Computed values

When O absorbed interstitially below the TiN(100) surface (weakest-bound of 7 O_ads per cell (9.8 nm⁻²) taken to its lowest-energy site with depth between 2.15 and 4.3 Å, the rest remaining O_ads) is calculated with rev-vdW-DF2 (remark: metastable, as a structure with a displaced host atom lies over 1 eV lower), the height of O above the clean surface's top atoms is -3.61 Å, the distance from O to the nearest N is 1.39 Å, the distance from O to the nearest Ti is 1.98 Å, the distance from O to the nearest other O of the layer is 6.06 Å and the Bader charge of O is -0.89 e.